| Formula | Symmetry | Case | Theory | Remark | Result |
|---|---|---|---|---|---|
| alpha-ThSi2-type calcium disilicide | - | using the LaSi2 cell parameters | PBE | - | DOS within ~0.2 eV of EF 0.283 states/eV per atom |
| Hf2TiSe6 (hafnium titanium selenide) | - | 2D slab, -1% in-plane uniaxial strain perpendicular to the shortest lattice vector | LDA | doubtful | DOS within ~0.2 eV of EF 0.154 states/eV per atom |
| Ni2AgSn intermetallic | Fm-3m, #225 | [111] axis strained by +3%, remaining dimensions unchanged | LDA | - | DOS within ~0.2 eV of EF 0.560 states/eV per atom; average Fermi velocity 6.156 10⁵ m/s; ΔE vs. the undeformed cell 9.788 meV atom⁻¹; σ (uniaxial, tension positive) 7.053 GPa |
| PdPb2 | I4/mcm | - | PBE | - | DOS within ~0.2 eV of EF 0.519 states/eV per atom |
| Au4Pb2P3Sb | Cm, #8 | uniaxial [100] strain of +2% | PBE | - | DOS within ~0.2 eV of EF 0.334 states/eV per atom |
| CdGeAs4P2 | P-6m2, #187 | external pressure of 3 GPa | PBEsol | doubtful | DOS within ~0.2 eV of EF 0.318 states/eV per atom |
| Li2Ag4Se3 (lithium silver selenide) | P-3m1, #164 | - | r2SCAN+D3(BJ) | doubtful | DOS within ~0.2 eV of EF 0.090 states/eV per atom |
| HfCoGa5 | P4/mmm | - | optB86b-vdW | - | DOS within ~0.2 eV of EF 0.368 states/eV per atom |